DFT results

[vdW-DF2] Ga2ZrHf (C2, monoclinic): density of electronic states g(E) within roughly 0.4 eV on either side of the Fermi level = 0.618 states/eV per atom
[r²SCAN] Mo3Cr4 (C2/m, monoclinic) (remark: doubtful: the reference from which the result counts may be unsound): E_f = 0.26 eV atom⁻¹
[r²SCAN+D3(BJ)] C8H6N2O2Se4 (P-1): hole eff. mass (directional harmonic avg.) = 0.511 mₑ
[r²SCAN] Ni4IrCo3 (P4/mmm, tetragonal): crystal density = 11.10 g cm⁻³, average nearest-neighbour interatomic distance = 2.494 angstrom, a-axis length = 2.508 angstrom, lattice parameter c = 14.36 angstrom, mean bond length between the Ir site and its 12 nearest neighbours = 2.580 angstrom
[r²SCAN] LaCaNaBr6 (P3, trigonal), on the lattice of NaPbLaBr6: Hill shear modulus = 12.28 GPa, VRH-averaged elastic modulus E = 32.38 GPa, elastic stiffness c11 = 43.45 GPa, elastic stiffness c12 = 18.64 GPa, elastic stiffness c13 = 26.13 GPa
[HLE16] K2CuC2O6 (Fdd2), at 6 GPa: total magnetic moment per atom = 0.09 Bohr magnetons per atom
[PET-OMat-S (machine-learned potential)] CdCu2Nd2 (Immm, orthorhombic): volume per atom = 22.7 A^3/atom
[PBEsol] LiRu2Nb (Fm-3m, cubic), on the lattice of NbRu2Zn: elastic stiffness c44 = 60.50 GPa, polycrystalline Poisson's ratio ν (Hill average) = 0.338, polycrystalline P-wave velocity = 5.346 km/s, aggregate shear-wave velocity V_S = 2.648 km/s, Debye temperature derived from elastic moduli = 364.8 K